First-principles data

Y3ScO6 [R-3], Zr on Y's site by DD-RSH-CAM -> transition level above valence band (-2/-3) 7.47 eV, transition level below conduction band (-2/-3) 0.07 eV
Na2S2O7 (sodium disulfate) [P-1, no. 2], (100) slab, O-terminated, with NaO beneath by DFT-r2SCAN -> surface energy 0.30 J/m2